First-principles data

We ran r2SCAN meta-GGA on ordered Hf0.5Zr0.5N [P-6m2, No. 187] and found that its formation energy from the elements is -1.96 eV per atom.
We ran PET-OMat-S (machine-learned potential) on Sc4FeCo3Rh4 [P2/m] and found that its formation energy from the elements is -0.54 eV per atom.
We ran PET-OMat-S (machine-learned potential) on Ti3MoW2Se12 [P-62m, No. 189] (remark: doubtful: it includes the strain energy of another functional's geometry) and found that its formation energy from the elements is -0.76 eV per atom.
We ran WC on a sheet of CrNbSe4 [Pmn21] (1 layer) (remark: doubtful: it includes the strain energy of another functional's geometry) and found that its formation energy from the elements is -0.64 eV per atom.
When ordered BaZr0.5Ti0.5O3 [P4/mmm, No. 123] is calculated with DFT (PBEsol), the formation energy from the elements is -3.30 eV per atom.
When Ba2SrSn3O9 [P-3m1, No. 164] is calculated with MACE-MPA-0 (machine-learned potential), the formation energy from the elements is -2.33 eV per atom.
When spinel CuCo2S4 is calculated with MS2 (remark: doubtful: it includes the strain energy of another functional's geometry), the formation energy from the elements is -0.58 eV per atom.
When Al2AsPO8 [I-4, No. 82] is calculated with MACE-MPA-0+D3(BJ) (machine-learned potential), the formation energy from the elements is -2.48 eV per atom.
We ran DFT-LDA on YSc2N3 [C2/c, No. 15] (remark: doubtful: it includes the strain energy of another functional's geometry) and found that its formation energy from the elements is -2.18 eV per atom.
When CSi7 [Cm, No. 8] is calculated with WC (remark: doubtful: it includes the strain energy of another functional's geometry), the formation energy from the elements is 0.15 eV per atom.
We ran r2SCAN meta-GGA on Ga2AlN2P [Cm] (remark: doubtful: it includes the strain energy of another functional's geometry) and found that its formation energy from the elements is -0.56 eV per atom.
When ordered Ga0.75Al0.25N [C2/m, No. 12] is calculated with r2SCAN+D4, the formation energy from the elements is -0.57 eV per atom.
When Cs3Mg3BrCl8 [Cm, No. 8] is calculated with r2SCAN meta-GGA, the formation energy from the elements is -2.23 eV per atom.
We ran r2SCAN+D4 on a two-dimensional crystal of Bi3SbS2Te4 [Cm, No. 8] (1 monolayer) (remark: doubtful: it includes the strain energy of another functional's geometry) and found that its formation energy from the elements is -0.24 eV per atom.
When Sr2ZrSnO6 [C2/m, No. 12] is calculated with DFT (PBEsol), the formation energy from the elements is -2.88 eV per atom.
We ran LAK on a sheet of ZrSnS4 [C2/m] (1 layer) (remark: doubtful: it includes the strain energy of another functional's geometry) and found that its formation energy from the elements is -1.07 eV per atom.